LuTiO3Br [C2/m] by HSE => enthalpy of formation -3.12 eV/atom
Ba4BiS2 [Cmcm] by DFT-LDA => enthalpy of formation -1.57 eV/atom
GaMo3Te3 [P63/m] by r2SCAN+rVV10 => enthalpy of formation -0.21 eV/atom
Hg8Bi [C2/m] by r2SCAN+rVV10 => enthalpy of formation 0.02 eV/atom
La2Cu9In3 [Pnnm] by r²SCAN => enthalpy of formation -0.24 eV/atom
Sr3Ir [P-31m] by r2SCAN+rVV10 => enthalpy of formation -0.07 eV/atom
Hg3BeSe4 [P-43m] by r2SCAN+rVV10 => enthalpy of formation -0.37 eV/atom
Ga2Se5 [Cc] by optB86b-vdW => enthalpy of formation -0.39 eV/atom
Ge2Te3 [C2/m] by r²SCAN => enthalpy of formation -0.04 eV/atom
NbMoC [Fdd2] by r²SCAN => enthalpy of formation -0.37 eV/atom
ScMoGe [Pnma] by r²SCAN => enthalpy of formation -0.61 eV/atom
BeIn2SiN4 [I-4] by r²SCAN => enthalpy of formation -0.66 eV/atom
Mg8Zn8Si16BiAs31 [P1] by HSEsol => enthalpy of formation -0.30 eV/atom
HfTaRu2 [Fm-3m] by r²SCAN => enthalpy of formation -0.59 eV/atom
Zr8Al16C19F [R3m], NM calculation by r²SCAN => enthalpy of formation -0.60 eV/atom
DyMnSi [Pnma] by r²SCAN => enthalpy of formation -0.67 eV/atom
MnSi17N24 [Pm] by r²SCAN => enthalpy of formation -1.19 eV/atom
La4Sb3S [R-3m] by r²SCAN => enthalpy of formation -1.73 eV/atom
Ba3InN [Pm-3m] by r²SCAN => enthalpy of formation -0.52 eV/atom
HfTaFe4 [P-3m1] by r²SCAN => enthalpy of formation -0.16 eV/atom
ThOS [P4/nmm] by r²SCAN => enthalpy of formation -3.36 eV/atom
SrY2S4 [Pnma] by r²SCAN => enthalpy of formation -2.46 eV/atom
Y2P4O13 [C222_1] by r2SCAN+rVV10 => enthalpy of formation -2.94 eV/atom
Sr24Sn3GeO32 [Pm-3m] by r2SCANh => enthalpy of formation -2.77 eV/atom